Calculations on a (10-10) film of BaSr<sub>2</sub>Au<sub>6</sub> (film thickness ca. 7 Å, Miller–Bravais indices {11-20} in the hexagonal parent, Pt substitution at the outermost Au positions) with PBEsol yield a WF of 4.01 eV.
With mBEEF, we obtain for neutral Vac<sub>S</sub> (site 1 of 3) in a sheet of Nb<sub>2</sub>RhS<sub>6</sub> (45-atom supercell) a WF of 6.06 eV.